Simulation summary

formula	symmetry	case	theory	3rd shortest As–Ga interatomic distance [Å]	spring constant for stretching between arsenic and the 3rd closest gallium atom [eV/Å²]	distance between As and its 2nd closest neighboring P atom [Å]	k_stretch(As–P) for the 2nd closest P atom to As [eV/Å²]
zinc-blende GaP	F-43m, cubic	interstitial arsenic, defect charge of -1	DFT-r2SCAN	2.91	1.5	3.03	1.5